We ran r²SCAN+rVV10 on C<sub>12</sub>H<sub>16</sub>Cl<sub>2</sub>N<sub>4</sub>Ni [P2<sub>1</sub>/c] and found that its average QTAIM charge of N is -1.18 e, its average QTAIM charge of H is 0.24 e, its average QTAIM charge of Ni is 1.15 e, its average QTAIM charge of C is 0.09 e and its average QTAIM charge of Cl is -0.72 e.